Simulation summary

Within r2SCAN, Si at the Σ17 (530)[001] symmetric tilt boundary in bcc Mo (substitutional at a Mo site 2.6 Å from the GB plane, one solute per 0.87 nm²) (remark: this method missed its lab check) is found to have a segregation energy relative to a substitutional site in bulk Mo (negative = favorable segregation) of -0.32 eV.
Within r2SCAN, F at the coincidence interface of Mo(001) with TiN(001) (substituting for Mo 0.9 Å from the interface plane, one solute atom per 0.79 nm², matched at 8:9 surface cells, rotated by 45°, TiN strained by -0.7% and -0.7%) (remark: not checked against measurements; an idealized interface, with no sites tried inside the TiN; the solute relaxes over 1 Å off that site) is found to have a segregation energy relative to a substitutional site in bulk Mo (negative = favorable segregation) of -3.94 eV.